First-principles data

Q: What does r2SCAN+rVV10 give for Li$_2$SrCaBi$_2$ (P$\bar{3}$m1)?
A: The effective mass of conduction electrons within the a–b plane is 0.30 m0 and the c-axis electron effective mass is 0.87 m0.

Q: What does r2SCAN+rVV10 give for Li(NH3)B3H8 (Cc)?
A: The electron effective mass m$_e$* at 3° to [10$\bar{1}$] is 0.84 m0, the m$_e$* along b is 0.98 m0 and the electron effective mass m$_e$* at 6° to [101] is 1.7 m0.